Simulation summary

compound	symmetry	case	method	remark	result	lab value
Pt	Fm-3m	(331) slab, unreconstructed (111) vicinal	GGA-PBEsol	not checked against measurements	workfunction 5.45 eV	work function = 5.12 eV ((331) face, relative to total-emission value 5.32 eV, field emission)
Co	P63/mmc	decohesion at a (0001) layer of interstitial helium atoms, 4.78 He atoms/nm² (1 per 4 primitive surface cells), charge-neutral supercell, cleaved between atomic layers 1.98 Å apart, He on the relaxed cleavage surface	GGA-PBEsol	-	workfunction (of the face with He) 5.13 eV	-
TiN	Fm-3m	(335) slab, unreconstructed, vicinal to Ti-terminated (111), lowest-energy step-edge termination (PBEsol, midway chemical potentials), least-coordinated atom N with 3 neighbours, 1.3 excess N atoms per period relative to bulk and terraces	GGA-PBEsol	not checked against measurements	workfunction 4.27 eV	TiN (Fm-3m): work function = 3.74 eV